| Compound | Symmetry | Case | expt. | Functional | Remark | Result |
|---|---|---|---|---|---|---|
| Ir$_{0.5}$Pd$_{0.5}$Si | Pnma | random-alloy phase | - | r²SCAN | - | volume per atom 14.5 A^3/atom |
| (010)-oriented beta-Y$_2$Si$_2$O$_7$ surface | C2/m | terminated by Y over 2 O | - | r²SCAN | - | surface energy γ 1.44 J/m2 |
| ZrScN$_2$ | P4/mmm | neutral missing zirconium atom, Zr-rich | - | r²SCAN | - | formation energy before relaxation 5.44 eV; change in net magnetic moment 0.0 μ_B |
| (112)-oriented ordered CuGa$_{0.75}$Al$_{0.25}$Se$_2$ surface | P1 | terminated by Cu$_2$Ga$_2$Se$_4$ over Cu$_2$GaAlSe$_4$, from the bulk band edges | - | HSE06 | - | ionization potential 5.69 eV |
| GaAl3P4 | P-43m | interstitial Al | - | r²SCAN with HSE06 band edges | further charges may be stable | number of unpaired electrons (q = +3) 0.00; number of unpaired electrons (q = +2) 1; number of unpaired electrons (q = +1) 0.00 |
| Si | - | substitutional bismuth | Si (Fd-3m): defect level below the conduction band = 0.067 eV (for Bi, 300 K, donor); Si (diamond, Fd-3m): defect level below the conduction band = 0.069 eV (for Bi, 300 K, donor) | HSE06 | further charges may be stable | (+/0) donor level above the valence band 1.12 eV; donor ionization energy (+/0) 0.03 eV |
| (010)-oriented MoO$_3$ surface | Cmcm | terminated by 2 O over Mo | - | r²SCAN | - | direction-averaged surface stress (tensile positive) 1.6 N/m |
| TiTlLi$_3$S$_4$ | P$\bar{4}$3m | missing titanium atom | - | r²SCAN+rVV10 with HSE06 band edges | further charges may be stable | (2-/4-) transition level above the valence band 3.35 eV; (2-/4-) transition level below the conduction band 0.25 eV |
| wurtzite BeO | - | substitutional fluorine impurity at the oxygen site complexed with a substitutional fluorine impurity at the oxygen site | - | HSE06 | - | metastable (-/2-) double acceptor level above the valence band 8.23 eV; metastable (-/2-) double acceptor level below the conduction band 1.35 eV |
| Fe2CoGe | F-43m | (100) surface, ending in half a plane of FeGe over FeCo | - | r²SCAN | - | surface energy γ 2.14 J/m2 |
| SnTe | Pnma | neutral missing tin atom, Sn-rich | - | r²SCAN+rVV10 | - | formation energy before relaxation 1.27 eV; change in net magnetic moment 0.0 μ_B |
| triclinic DyPSe3S | P-1, No. 2 | native sulfur interstitial, in the growth limit that most favours this defect | - | r²SCAN+rVV10 with HSE06 band edges | - | ΔH$_f$ (E$_F$ = E$_{VBM}$ + E$_g$/2) 0.87 eV |